Computed values

formula & symmetry & system & method & remark & ΔE per 4-atom cell with respect to the magnetic configuration with moments of up to 0.13 μB totalling 0.16 μB [eV] \\
\hline
Ta$_{2}$Si & I4/mcm & unsupported (110) film with a thickness of 0.29 nm, made, 3 atomic layers, both faces Ta-terminated and cut 0.75 Å above the next Si layer, in a competing spin state with moments of up to 0.14 μB that sum to 0.26 μB & RPBE on rescaled r2SCAN geometries & the relaxation wasn't fully converged; functionals differ widely on its moments & 0.00 \\